Calculated properties

- atomic H adsorbed on Ru(0001) precovered with 1.3 dmpd per nm², 1.59 nm² cell, dmpd: 2,4-dimethylpentadienyl: rev-vdW-DF2 net Bader charge of the adsorbate -0.26 e, ΔWF on adsorption 0.00 eV, highest-frequency harmonic mode of the adsorbate 1073 cm-1
- Ta(NtBu)(NEt2)3 adsorbed on bare Mo(110), not dissociated, surface concentration 0.65E14 cm-2: r²SCAN+rVV10 net Bader charge of the adsorbate -1.10 e, adsorbate-induced work-function shift, Δφ -1.70 eV